When a (001)-oriented surface of Hf₂TaC₃ in Immm, no. 71 (film 14.5 angstroms in thickness) is calculated with DFT (r2SCAN), the D(E) averaged from about 0.2 eV below to about 0.2 eV above E_F is 0.298 states/eV per atom.

We ran DFT-PBEsol on the (100) surface of Hf2Al3 in Fdd2 (9.5 Å film) and found that its D(E) averaged from about 0.2 eV below to about 0.2 eV above E_F is 0.741 states/eV per atom.

We ran DFT-PBEsol on a (100)-oriented surface of ordered NiGe₀.₅Si₀.₅ in P2₁, no. 4 (film 4.6 angstroms in thickness) and found that its D(E) averaged from about 0.2 eV below to about 0.2 eV above E_F is 0.421 states/eV per atom.

We ran DFT-PBE on a (001) film of NbC (about 11 Å thick, with Hf for the outermost Nb) and found that its D(E) averaged from about 0.2 eV below to about 0.2 eV above E_F is 0.312 states/eV per atom.

We ran DFT (LDA) on the (001) surface of Cu2Sb in P4/nmm (12.3 Å film) and found that its D(E) averaged from about 0.2 eV below to about 0.2 eV above E_F is 0.408 states/eV per atom.

We ran DFT-PBEsol on a (110)-oriented surface of B20 PtAl in P2₁3, no. 198 (film 10.3 angstroms in thickness) and found that its D(E) averaged from about 0.2 eV below to about 0.2 eV above E_F is 0.358 states/eV per atom.

When a (112̄0)-oriented surface of LiVO₂ in R3̄m, no. 166 (film 5.5 angstroms in thickness) is calculated with DFT-PBEsol, the D(E) averaged from about 0.2 eV below to about 0.2 eV above E_F is 0.100 states/eV per atom.

When the (10-10) surface of Hf2InC MAX phase in P63/mmc (5.8 Å film) is calculated with DFT-PBE, the D(E) averaged from about 0.2 eV below to about 0.2 eV above E_F is 0.824 states/eV per atom.